DFT results

Compound, Symmetry, Functional, Remark, Result, lab value
rhombohedral ordered Cd0.25Hg0.75Te, R3m, r2SCAN meta-GGA, without LO-TO splitting, highest optical phonon frequency at Γ 146 cm⁻¹, -
orthorhombic KBaTi2O6, Pmm2, DFT (PBEsol), -, Debye temperature from elastic constants 562.1 K, -
cristobalite-type AlPO4, I-4, DFT-LDA, -, theoretical band gap 5.7 eV, AlPO4 (phase not stated): optical gap 8.1 eV
Fr4SeS5, Cm, rMS-RPBEl, -, excess enthalpy over a mechanical mixture of Cmc21 Fr2Se3 and Cmc21 Fr2S3 2.562 meV atom⁻¹, -
hexagonal ZrPtAl, P-62m, HSE06 hybrid DFT, -, N(E) within ~0.2 eV of EF 0.198 states/eV per atom, -
trigonal TaReS3Te, P3m1, DFT-LDA, -, N(E) within ~0.2 eV of EF 0.594 states/eV per atom, -
trigonal HgBe5S3Se3, P3m1, r2SCAN meta-GGA, -, heat of formation -0.9 eV per atom, -
cubic Nb6GaBi, Pm-3, HSE06 hybrid DFT, -, heat of formation -0.2 eV per atom, -